Computed values

Al0.83Sc0.17N, layered hexagonal, buckling suppressed by constraint, Ga dopant on 16.7% of cation sites (0 GPa, Al32Sc8Ga8N48 quasirandom supercell, single configuration) was studied in LDA (remark: not checked against measurements), where its energy relative to the wurtzite phase equals 164.4 meV per formula unit.
Within RPBE//rev-vdW-DF2, RhCp(CO) adsorbed on Si-terminated MnP-type RhSi(011) (axes b < a < c) (remark: the same calculation in rev-vdW-DF2 missed its lab check) is found to have a ΔE_form (ref. Rh(s), CH4(g), H2O(g), H2(g)) of 7.56 eV.
wurtzite Al0.75Sc0.25N with Y on 16.7% of the cation sites ((0001) film at +3% biaxial strain, one quasi-random Al28Sc12Y8N48 cell) was studied in LDA (remark: not checked against measurements), where its √(C33^D/ρ) equals 7.64 km/s.
The initial uptake of MoOF4 with no inhibitor on bare Mo(110) surface against a hydroxylated ZrO2(-111) surface of the monoclinic phase, with 4.5 bridging OH per nm² (p_precursor = 10 Pa) was studied in transition-state theory on r2SCAN+rVV10 (no better than guessing on published processes) (remark: this method missed its lab check on sticking probabilities; first steps on ideal surfaces, not a film's selectivity; this approach missed its lab check on selectivity; uptake on Mo(110) may be too high; uptake on ZrO2 may be too high), where its decadic logarithm of the uptake rate ratio r(Mo(110))/r(ZrO2) at 250 °C equals 0.0, its decadic logarithm of the uptake rate ratio r(Mo(110))/r(ZrO2) at 400 °C equals 0.0 and its decadic logarithm of the uptake rate ratio r(Mo(110))/r(ZrO2) at 550 °C equals 0.0.